DFT results

HfNiAl in Imma, (100) surface, no spin | r²SCAN | E$_{vac}$ − E$_{F}$: 4.21 eV
PrNiGe2 in Cmcm, (111) surface, no spin | r²SCAN | E$_{vac}$ − E$_{F}$: 3.98 eV
Sc$_{3}$C$_{2}$ (010) in Fddd, no. 70 | r²SCAN | E$_{vac}$ − E$_{F}$: 3.44 eV
Sc$_{2}$Co$_{3}$Ga (0001) in R$\bar{3}$m, no. 166 | r²SCAN | E$_{vac}$ − E$_{F}$: 3.32 eV